Simulation summary

DFT-HSE06 predicts that AgBe₂(BO₃)F₂ [R32] has a computed band gap of 4.73 eV.
DFT-HSE06 predicts that La2PI [R-3m] has a computed band gap of 0.00 eV.